DFT results

Crystal & System & Functional & Net spin on all the Hf atoms [electrons] & Net spin on all the Mg atoms [electrons] & Net spin on all the O atoms [electrons] & Net spin on all the Ta atoms [electrons] \\
\hline
monoclinic hafnium dioxide & complex formed by Ta on the Hf site and Mg on the Hf site, charge -2, spin 1/2, about C1 symmetry & r2SCAN on HSE06 geometries & 0.12 & 0.00 & 0.26 & 0.63 \\